ordered Ga0.5Al0.5As (space group #12) was studied in SCAN (remark: doubtful: it includes the strain energy of another functional's geometry), where its enthalpy of formation equals -0.3 eV/atom. SiO2 (space group I41/amd) was studied in PET-OMat-S (machine-learned potential), where its lowest q = 0 optical phonon frequency ν_opt (minus sign if imaginary) equals 334.6 cm⁻¹.